Computed values

At the DFT-HSE06 level, Li₂PbGeS₄ in #121 shows a cell volume per atom of 20.8 Å3/atom.

At the DFT-r2SCAN level, Zr4BN in P2/m shows a bulk modulus B0 of 121 GPa.

At the DFT-r2SCAN level, Y₂ZnO₄ in #227 shows a G-modulus of 65 GPa and an elastic modulus (E) of 168 GPa.

At the DFT-r2SCAN level, the (101) surface plane of Sr₂CeO₄ in #55 shows a surface energy per unit area of 0.94 J m-2.

At the r2SCAN+rVV10 level, CaCoOS in #186 shows a cell volume per atom of 16.4 Å3/atom.

According to DFT-r2SCAN, TiV₅C₃ in #12 has a theoretical density of 5.51 g/cm3, a decomposition energy ΔEd (compound minus competing phases) of 66 meV per atom, an atomization energy per atom of 6.20 eV/atom and a DOS(EF) of 0.56 per eV per atom.

At the band alignment in G0W0 (on r2SCAN's bands) level, the (101̄10) surface plane of Pb₄GeTe₅ in #166 (remark: the crystal distorts in a learned potential) shows a G0W0 ionization potential of 5.11 eV, an electron affinity from one-shot GW of 4.03 eV, a G0W0 hole injection barrier from silicon at the most stable surface of -0.83 eV, a G0W0 min(CBO, VBO) vs. Si of -0.83 eV and an electron barrier height Φe from silicon at the most stable surface calculated with G0W0 of 0.58 eV.

According to DFT-r2SCAN, interstitial H in AcCuIn4 in Cmcm has an E_bind (single H interstitial) of -0.28 eV, a lattice volume expansion due to a single hydrogen interstitial of 4.4 Å3 and a net cell magnetic moment change ΔM for one added H atom of 0.00 Bohr magnetons.

At the derived from a search for surface states (r2SCAN) level, Ca₅ZnO₆ in #12 (remark: may differ on a face or cut of like energy) shows a semi-local surface gap normalised to the bulk value, Eg,surf/Eg,bulk of 80 %.

At the r2SCAN, of the electrons alone, at long wavelengths level, GaSiO₃ in #162 shows a double refraction of 0.068 and an optical index n of 1.817.

According to DFT-HSE06, CsInP₂S₇ in #5 has a computed smallest valence-to-conduction band separation at the same k-point of 3.25 eV, a computed energy gap including spin-orbit interaction of 3.24 eV, a theoretical density of 2.82 g/cm3 and a decomposition energy ΔEd (compound minus competing phases) of -16 meV per atom.

At the DFT-r2SCAN level, the v_{C}× defect in Hf₂V₂C₃ in #166 shows a ΔM_tot per vacancy of 0.00 Bohr magnetons.

According to DFT-r2SCAN, UHfNb2C4 in R3m has a bulk modulus B0 of 234 GPa.

According to r2SCAN+rVV10, BeGeAs2 in I-42d has a proportion of the equilibrium crystal habit covered by {001} faces of 0.0 %.

According to DFT-r2SCAN, the (11-20) surface of FeAs in P63/mmc (remark: perhaps lowered by a distortion) has a surface energy per unit area of 0.96 J m-2.

At the DFT-r2SCAN level, the (201) surface plane of Nd₃IrSi₂ in #62 shows an electron work function of 3.17 eV.

According to r2SCAN+D4, the (101̄1) surface plane of SbTe₂ in #164 (remark: perhaps lowered by a distortion) has a surface energy per unit area of 0.20 J m-2.

According to band alignment in G0W0 (on r2SCAN's bands), the (101̄1) surface plane of KBS₂ in #167 (remark: about 1.0 eV less on a face of like energy) has a G0W0 ionization potential of 6.99 eV and an electron affinity χ of the lowest-energy surface from G_0W_0 of 2.11 eV.

According to r2SCAN+rVV10, InSn2Te3 in P-3m1 has a G-modulus of 22 GPa and an elastic modulus (E) of 58 GPa.

At the r2SCAN+rVV10 level, the (201̄) surface plane of AsTeSe in #12 shows a surface energy per unit area of 0.18 J m-2.

At the r2SCAN+U, with Ce³⁺ and U = 5 eV level, CeRu₄Sb₁₂ in #204 (U: 5, valence: 3) shows an energy position of the topmost occupied 4f state from r²SCAN+U of -3.9 eV and a position of the lowest unoccupied 4f level (r2SCAN+U) of 2.0 eV.

At the r2SCAN+rVV10 level, Ta₃SiTe₆ in #62 shows an E_exf of 23.17 meV/Å².

At the DFT-r2SCAN level, the (201) surface plane of LaAu₂In₃ in #12 shows an electron work function of 3.41 eV.

At the derived from a search for surface states (r2SCAN+rVV10) level, MgHg₂CdS₄ in #121 shows a semi-local surface gap normalised to the bulk value, Eg,surf/Eg,bulk of 100 %.